DFT results

| formula | system | theory | remark | core-level O 1s binding energy (from the vacuum level of the adsorbate-free surface, calibrated to one measured line) [eV] | core-level O 1s binding-energy shift (relative to the substrate's own line) [eV] |
|---|---|---|---|---|---|
| OH-terminated α-cristobalite SiO2(101) bearing 4.9 single Si–OH groups per square nanometer | surface O atom (bonded to H and Si, and to Ge of the adsorbate; donating an H bond to O; 0.3 Å below the adsorbate-free surface's top heavy atom) beside intact adsorbed GeH2, coverage 0.61 per nm² | PBEsol ΔSCF on r2SCAN+rVV10 geometries | its lab check passed, but had no case like this; at best metastable, as a reacted form is lower | 539.31 | 1.37 |